crystal & symmetry & case & method & remark & surface formation energy [J m-2] \\
\hline
(100) SrSnS$_2$ surface & #31 & 6.2 Å film & r2SCAN & doubtful: it includes the strain energy of another functional's geometry & 0.8 \\
(001) Li$_2$TeS$_3$ surface & #14 & 7.7 Å film & LDA & doubtful: it includes the strain energy of another functional's geometry & 0.5 \\
(110) Hf$_3$GaN surface & #63 & 9.5 Å film & PET-OMAD-S (machine-learned potential) & - & 2.1 \\
(101) AuCu I surface & - & 11.1 Å film & EAM (force field) & - & 1.3 \\
(100) SrAu$_5$Ga surface & #119 & 3.6 Å film & PBEsol & - & 1.0 \\
(110) Sr$_3$Ca$_4$Zn surface & #123 & 8.2 Å film & r2SCAN & - & 0.4 \\
(11-20) Hf$_2$NiCu$_3$Ga$_2$ surface & #156 & 6.2 Å film & HSE06 & doubtful: it includes the strain energy of another functional's geometry & 1.9 \\
(11-20) Sc$_2$SbSe surface & #187 & 3.9 Å film & PET-OMat-S (machine-learned potential) & - & 0.5 \\
(11-20) AuInSn$_2$ surface & #160 & 8.7 Å film & LDA & - & 0.6 \\
(110) HfZr$_2$Cu surface & #123 & 4.4 Å film & HISS & doubtful: it includes the strain energy of another functional's geometry & 1.7 \\
(001) Hf$_3$Ti$_2$N$_5$ surface & #139 & 11.0 Å film & HSE06 & doubtful: it includes the strain energy of another functional's geometry & 1.2 \\
(11-20) NbMoRuC surface & #187 & 6.0 Å film & vdW-DF3-opt1 & doubtful: it includes the strain energy of another functional's geometry & 2.9 \\
Pt2Pd & I4/mmm & (110) surface, 7.8 Å film & LDA & doubtful: it includes the strain energy of another functional's geometry & 2.3 \\
(010) fergusonite lutetium niobate surface & #15 & 16.2 Å film & HSE06 & - & 1.2 \\
(110) CaIrO3-type NaCoF$_3$ surface & - & 8.5 Å film & r2SCAN & - & 0.7 \\
(001) CaBi$_2$O$_4$ surface & #12 & 6.1 Å film & HSE06 & - & 0.2 \\